{"formula": "tetragonal Cd6S3Se2Te", "sg": "P4/mmm", "case": "P = 8 GPa", "xc": "PBE+D3(BJ)", "remark": "doubtful", "electronic density of states near the Fermi level (within about 0.4 eV) [states/eV per atom]": 0.136}
{"formula": "trigonal scandium indium aluminum nitride ScInAl2N4", "sg": "P3m1", "xc": "WC", "calculated bandgap [eV]": 1.55}